Calculated properties

At the r2SCAN meta-GGA level, Ce on Zr's site in monoclinic ZrO2 (P21/c) (remark: this charge state isn't settled) shows a QTAIM charge of the Ce atom with the defect in the +2 charge state of 2.40 e.

At the r²SCAN+rVV10 level, the reaction O-H* + BCl3 + NH3 → O-BCl2* + NH3·HCl (first ligand exchange) on α-cristobalite SiO₂(101) with a single-silanol surface concentration of 4.9 × 10¹⁴ cm⁻² (simulation cell of area 1.63 nm²) (remark: the saddle covers only a later part of the step; so low a frequency is only rough) shows a lower bound on the magnitude of the TS imaginary frequency of 33 cm-1.

According to transition-state theory with Eckart tunneling on ωB97M-V//ωB97X-D3(BJ), the reaction of GeH₂Cl₂ with H₂ to form GeH₃Cl and HCl in the gas phase (remark: this method missed its lab check on rates) has a log10 k_HPL at 100 °C (k in cm³/molecule/s) of -40.8, a log10 k_HPL at 200 °C (k in cm³/molecule/s) of -34.7, a log10 k_HPL at 300 °C (k in cm³/molecule/s) of -30.6 and a log10 k_HPL at 400 °C (k in cm³/molecule/s) of -27.8.

According to PBE0-D3(BJ)/SMD//B3LYP-D4, the aqueous cleavage of the Si-O bond of Si(OH)3-OAs(OH)2 (a cluster model of arsenic-doped oxide) by HO2⁻ (keeping its O-O bond) (3 extra explicit H2O, [etchant] = 1 M, associative pathway) (remark: this method missed its lab check) has a Gibbs free energy of the reactant complex relative to the separated reactants at 25 °C of -20.4 kJ mol⁻¹, a free energy of the Si–O bond-forming transition state TS1 relative to the isolated reactants at 25 °C of 24.4 kJ mol⁻¹, a Gibbs free energy of the intermediate (adduct) relative to the separated reactants at 25 °C of 10.5 kJ mol⁻¹, a Gibbs energy at 25 °C of the second transition state, where the silicon–oxygen bond breaks, referenced to infinitely separated reactants of 31.3 kJ mol⁻¹ and a product-complex free energy at 25 °C, referenced to the free reactants of -13.7 kJ mol⁻¹.

According to HSE06 on r²SCAN geometries, an In atom (neighbours O at 2.11, 2.14, 2.19, 2.21, 2.33 and 2.45 Å; nearest metal Ga at 3.04 Å; 4.19 Å from the defect) at an O vacancy holding one H (charge 0; as H on metal; the missing O was bonded to 2 Ga and 1 Zn; nearest metals Ga at 1.8 Å, Ga at 1.9 Å, Zn at 2.1 Å, Zn at 3.5 Å and In at 3.7 Å) in amorphous InGaZnO_x (In/Ga/Zn molar ratio 1/4/1) (remark: not checked against measurements; a learned potential made the glass; it may ionize in a larger cell; this method's Ga and In couplings were 30 to 70% too small in two measured radicals; the isotropic part lacks core polarization; this form is never the stable one in HSE06) has an A_iso(¹¹⁵In) of 53.0 MHz, a smallest-magnitude principal value of the ¹¹⁵In hyperfine tensor of 52.3 MHz, an intermediate-magnitude principal value of the ¹¹⁵In hyperfine tensor of 52.5 MHz and a principal hyperfine parameter Aii of ¹¹⁵In (largest in magnitude) of 54.1 MHz.

At the HSE06 hybrid DFT level, Tc substituting for In in bixbyite In₂O₃ (charge +3, spin 1/2, on the In site with 6 O at a mean 2.19 Å, about C2 symmetry, nucleus: In with 6 O at 2.10 to 2.34 Å, 3.4 Å from the atom with the most spin, mean of 2 alike) (remark: the isotropic part lacks core polarization) shows a ¹¹⁵In isotropic hyperfine constant of 92.9 MHz and an axial component of the ¹¹⁵In hyperfine tensor, (A∥ − a_iso)/2 of 5.55 MHz.

At the r2SCAN meta-GGA level, an In atom (bonded to 6 O; 3.62 Å from the defect) at interstitial H (charge +1; as a hydroxyl; nearest metals In at 2.7 Å, In at 2.7 Å, In at 2.7 Å, In at 3.2 Å and In at 3.2 Å) in amorphous InGaZnO_x (In/Ga/Zn molar ratio 10/1/1) (remark: such values missed their lab check, which had only other elements; a learned potential made the glass; the structure isn't a minimum in HSE06) shows a ¹¹⁵In quadrupolar coupling constant C_Q of -165 MHz and an EFG asymmetry parameter η of 0.74.

At the r2SCAN meta-GGA level, the 14 O atoms (those within 4 Å of the defect) at an O vacancy (charge 0; the missing O was bonded to 1 In and 2 Ga; nearest metals In at 1.4 Å, Ga at 1.5 Å, Ga at 2.5 Å, In at 3.4 Å and Ga at 3.6 Å) in amorphous In-Ga oxide (In:Ga = 1:5) (remark: not checked against measurements; a learned potential made the glass) shows a mean initial-state O 1s core-level shift (CLS) in binding energy vs. the same atoms without the defect of -0.07 eV.

According to LAK on r²SCAN geometries, MgZnO₂:Sn (space group Pmc2₁) with Sn substituting 6.25% of Mg, [Sn_Mg] = 1.3×10²¹ cm⁻³ (chemically ordered alloy, periodic neutral impurities, r2SCAN lattice of the undoped host, spin-orbit coupling neglected) (remark: not checked against measurements) has a computed average energy of the next-to-lowest dopant band within the band gap, referenced to the valence-band maximum of 1.58 eV, a computed lower edge of the second-lowest in-gap impurity band relative to the valence band maximum of 1.38 eV, a computed upper edge of the second-lowest in-gap impurity band relative to the VBM of 1.62 eV, a filling of the second-lowest impurity band in the gap of 100 %, a percentage of the second-lowest gap impurity band residing on the Sn atom of 31 % and a Sn-neighbor fraction of the second-lowest IB in the gap of 52 %.

At the ωB97X-D3(BJ) level, the gas-phase oxidative addition RhCp + H2S → RhHCp(SH) shows a net atomic charge of Rh in the product from Hirshfeld population analysis of 0.25 e.

According to HISS, interstitial O atom in the vicinity of the a-Al₂O₃/a-SiO₂ interface (2.0 Å deep into amorphous Al₂O₃ (interface 1), Q = +2 bonded to 3 Al, Q = -2 bonded to 4 Al, Fermi level at the valence band maximum of the amorphous Al₂O₃, with respect to O₂ molecules) (remark: one site in one model; includes a wider rearrangement of the stack; the defect moves or rebonds away from this site; not converged with the cell's size; not checked against measurements) has a formation energy (q = +2) of -1.12 eV, a formation energy (q = +1) of -1.03 eV and a formation energy (q = 0) of 0.76 eV.

According to r²SCAN ΔSCF on r²SCAN+rVV10 geometries, a Sn atom (in C4H13N2OSn; bonded to 2 N and O, and to 2 O of the surface) of the adsorbed product of the step O-Sn(NMe2)3* + H2O → O-Sn(NMe2)2(OH)* + HNMe2 (earlier: Sn(NMe2)4 binds at O-H and loses NMe2 as HNMe2) on hydroxylated monoclinic HfO₂ (1̄11) facet with 2.3 terminal OH and 2.3 μ-OH groups per nm² (areal coverage of 0.76 per square nanometer) (remark: not checked against measurements; the product may have lower forms) has a core-level Sn 3d5/2 binding-energy shift relative to Sn bonded to 4 N in gaseous Sn(NMe2)4 of 0.17 eV, an initial-state part of the Sn 3d5/2 shift (relative to Sn bonded to 4 N in gaseous Sn(NMe2)4) of 1.04 eV and a final-state (screening) part of the Sn 3d5/2 shift (relative to Sn bonded to 4 N in gaseous Sn(NMe2)4) of -0.87 eV.

At the r²SCAN+rVV10//rev-vdW-DF2 level, the reaction Co(iPr-dad)2(g) + 2 SiH4(g) → CoSi2(s) + 4 CH3CCH(g) + 4 HCN(g) + 10 H2(g) (iPr-dad: 1,4-diisopropyl-1,4-diazabutadiene) (remark: this method missed its lab check, putting depositions too far uphill) shows a ZPE-uncorrected reaction energy (electronic energies only) of 16.10 eV, a free energy change of the reaction at 200 °C, 1 bar of each gas of 3.54 eV, a free energy change of the reaction at 300 °C, 1 bar of each gas of 1.37 eV and a free energy change of the reaction at 400 °C, 1 bar of each gas of -0.83 eV.

At the binary-encounter-Bethe (BEB) theory on G0W0 levels//ωB97X-D3(BJ) level, gaseous Ti(NCO)(OMe)3 (name: (isocyanato)trimethoxotitanium) (remark: not checked against measurements) shows a total electron-impact ionization cross section Q_ion(100 eV) of 22.5 Å², a total electron-impact ionization cross section Q_ion(200 eV) of 18.8 Å², a total electron-impact ionization cross section Q_ion(500 eV) of 11.5 Å² and a total electron-impact ionization cross section Q_ion(1000 eV) of 7.07 Å².

At the ωB97X-D3(BJ) level, the transition state of the gas-phase oxidative addition Ir(hfac)(CO)2 + SiH2Cl2 → IrH(SiHCl2)(hfac)(CO)2 (singlet path; hfac: hexafluoroacetylacetonate) shows a r_Si–H (breaking bond) of 1.57 Å, a Si-H Mayer bond order (breaking bond) of 0.73, a r_Ir–Si (forming bond) of 2.58 Å, a Mayer bond index for the forming Ir-Si bond of 0.44, a r_Ir–H (forming bond) of 1.91 Å and a Mayer bond index for the forming Ir-H bond of 0.21.

At the transition-state theory with Eckart tunneling on PBE0-D3(BJ)//ωB97X-D3(BJ) level, the gas-phase reaction of RhCl₃ with HN(CH₃)₂ to form Rh(N(CH₃)₂)Cl₂ by proton transfer and HCl elimination (remark: the same calculation in ωB97M-V missed its lab check on rates; a ground state's spin is unsure; needs a change of spin, so may be far slower; overstated, as the saddle lies below the reactants; the pair may be trapped as a complex) shows a base-10 logarithm of the bimolecular rate constant in cm³ molecule⁻¹ s⁻¹ for the singlet path at 100 °C in the high-pressure limit of -9.5, a base-10 logarithm of the bimolecular rate constant in cm³ molecule⁻¹ s⁻¹ for the singlet path at 200 °C in the high-pressure limit of -10.0, a base-10 logarithm of the bimolecular rate constant in cm³ molecule⁻¹ s⁻¹ for the singlet path at 300 °C in the high-pressure limit of -10.6 and a base-10 logarithm of the bimolecular rate constant in cm³ molecule⁻¹ s⁻¹ for the singlet path at 400 °C in the high-pressure limit of -11.0.

According to r2SCAN meta-GGA, Mg on Al's site next to a vacancy of Al in alpha-Al2O3 (R-3c) (in its lowest form at each charge) (remark: the pair may not be bound; not checked against measurements) has a relaxation volume (charge state -2, electron reservoir at the VBM) of 9.0 Å³ and a V_rel (q = -2, EF = CBM) of -6.9 Å³.

According to GGA-PBEsol, the band of the antisymmetric deformation of CH3 bonded to Si (mixed with the antisymmetric deformation of CH3 bonded to N; umbrella of CH3 bonded to N; 7 modes per cell) at the reacting site after the step SiMe3(NMe2) → SiMe3* + NMe2* on bare Cu(111) surface (simulation cell of 0.9 nm²) (remark: not checked against measurements; the product may have lower forms) has an IR band intensity per simulation cell (electric field along the surface normal) of 1.4 km/mol.

According to r²SCAN+rVV10, the reaction Ga(CH3)2* + H* → GaCH3* + CH4(g) (elimination from an adsorbed fragment; the group's CH3 leaves with the other site's H, and its Ga atom bonds to that site) at two bonded surface atoms (Si-Ga(CH3)2 and Si-H) on otherwise hydrogen-covered (110) surface of silicon (simulation cell of area 1.25 nm²) (remark: not checked against measurements) has an Ea of 2.02 eV and a ΔE‡_rev (adsorbed products → TS) of 1.20 eV.

At the HSE06 on r²SCAN geometries level, an O atom (bonded to 2 Ga and 2 Zn; 3.05 Å from the defect) at an O vacancy (charge 0; the missing O was bonded to 1 Ga and 2 Zn; nearest metals Ga at 1.4 Å, Zn at 1.5 Å, Zn at 1.8 Å, Ga at 3.3 Å and Ga at 3.4 Å) in Ga-Zn-O in the amorphous phase (Ga:Zn at. ratio 1:1) (remark: such values missed their lab check; a learned potential made the glass) shows a NQCC C_Q for ¹⁷O of -3.33 MHz.

According to ωB97X-D3(BJ), the reactant complex of the gas-phase reaction HfCpCl3 + Si(OH)3(Si(OH)3) → Hf(Si(OH)3)Cl3 + Si(OH)3(cyclo[CHCHCHCHCH]) (singlet; second reactant: a molecular model of an oxygen vacancy, which is an Si-Si bond; surface modeled: silica) has a silicon–carbon distance for the bond that the reaction forms of 4.43 Å and a Mayer bond order (MBO) of the Si–C bond created during the reaction of 0.00.

According to CCSD(T)//ωB97X-D3(BJ), the gas-phase dissociation MoCl4(OMe) → MoCl3(OMe) + Cl (remark: not checked against measurements; some of this molecule's thresholds have a large triples correction) has a bond dissociation energy at 0 K of 2.40 eV.

At the r²SCAN on r²SCAN+rVV10 geometries level, a C atom (in C4H10AlO; bonded to 3 H and Al) of the adsorbed product of the step Si-H* + AlMe2(OiPr) → Si-AlMe(OiPr)* + CH4 on hydrogen-passivated Si₀.₅Ge₀.₅(100)-2×1 surface (one H on each dimer atom) (areal coverage of 0.82 per square nanometer) (remark: one random arrangement of the alloy; the product may have lower forms) shows a Bader effective charge of carbon in the ground state of -0.77 e, a final-state Bader charge of C, including the core-hole charge of -1.37 e and a core-hole-induced increase in the adsorbate's Bader electron count (overestimates CT) of 0.25.

According to RPBE//rev-vdW-DF2, the reaction TaCp(CO)4* → TaCp(CO)3* + CO* on N-terminated ε-TaN(10-11) (remark: this method puts whole depositions too far uphill) has an energy of reaction with all species adsorbed separately of -1.70 eV.